Computed values

When Zn ZIF with Br at position 2 and Cl at 4 and 5 is calculated with r2SCAN-D4, the largest cavity diameter (LCD) is 9.08 angstrom.